First-principles data

When Mg2Co5B4 (magnesium cobalt boride) [Pbam, no. 55] is calculated with DFT (r2SCAN), the shear modulus is 124 GPa and the Young's modulus is 310 GPa. When double perovskite Ba2NiMoO6 [Fm-3m] is calculated with r²SCAN+U, the shear modulus is 77 GPa and the Young's modulus is 195 GPa. We ran r²SCAN+U on rock-salt MnO [Fm-3m] and found that its shear modulus is 68 GPa and its Young's modulus is 179 GPa. As measured, it has a shear modulus of 68.49 GPa (rock salt, single crystal, 296 K, Hill average from single-crystal constants, ultrasonic pulse) and a Young's modulus of 173 GPa (cubic, polycrystal, 293 K, isotropic average from single-crystal data). We ran DFT (r2SCAN) on intermetallic Fe5Al6 [I4/mmm, no. 139] and found that its shear modulus is 99 GPa and its Young's modulus is 234 GPa. We ran DFT (PBEsol) on intermetallic Ti3Tc2Sn [P-3m1, no. 164] and found that its shear modulus is 80 GPa and its Young's modulus is 210 GPa. We ran r²SCAN+rVV10 on Ag2MgGeS4 [Pmn21, no. 31] and found that its shear modulus is 15 GPa and its Young's modulus is 43 GPa. When Sc3Au4Zn2 [Amm2] is calculated with DFT (r2SCAN), the shear modulus is 30 GPa and the Young's modulus is 82 GPa. When AgZn2AlS4 (silver zinc aluminum sulfide) [I-4, no. 82] is calculated with DFT (r2SCAN), the shear modulus is 28 GPa and the Young's modulus is 75 GPa.